Task: estimate the DFT-r2SCAN result for Mn3Al (Pmmm).
Answer: mean Mn Bader volume 14.4 Å3 and mean Al Bader volume 12.5 Å3

Task: estimate the DFT-r2SCAN result for CoRhCuGe (F-43m).
Answer: mean Co Bader volume 11.0 Å3, mean Rh Bader volume 15.6 Å3, mean Cu Bader volume 10.4 Å3 and mean Ge Bader volume 12.8 Å3

Q: What does DFT-r2SCAN give for Bi2MgRhO6 (P2_1/c)?
A: The mean Bi Bader volume is 16.7 Å3, the mean Mg Bader volume is 4.6 Å3, the mean Rh Bader volume is 10.8 Å3 and the mean O Bader volume is 12.2 Å3.

Task: estimate the DFT-r2SCAN result for Ti5ZnAl2 (I4/mmm).
Answer: mean Ti Bader volume 13.8 Å3, mean Zn Bader volume 21.1 Å3 and mean Al Bader volume 19.3 Å3